We ran r2SCAN shifted to the HSE06 gap with spin–orbit coupling on Bi2Se2IBr (P3m1) and found that its calculated E_onset − E_g is 0.02 eV, its energy at which direct absorption first reaches 10 per micrometre is 1.70 eV, its coefficient of direct absorption for 589 nm light is 16 per μm and its ideal solar cell efficiency η (thickness L = 0.5 μm, direct absorption) is 28.7 %.

When V2CuSb3 (P-4m2) is calculated with DFT-r2SCAN, the slope of ln(magnetic moment) vs. ln(volume) is 1.24 and the bulk modulus under hydrostatic loading is 108 GPa.

When BaMgZn2 (Pnma) is calculated with DFT-r2SCAN, the wavelength of the dip in reflectivity is 410 nm and the dip reflectivity R_dip is 56 %.

When CsVOCl4 (C2) is calculated with r2SCAN+rVV10, the Pugh's ratio B/G is 2.04, the longitudinal sound velocity is 2.73 km/s, the transverse elastic wave velocity v_t is 1.49 km/s, the Debye sound velocity v_D is 1.66 km/s, the Θ_D is 166 K and the minimum lattice thermal conductivity is 0.36 W/(m·K).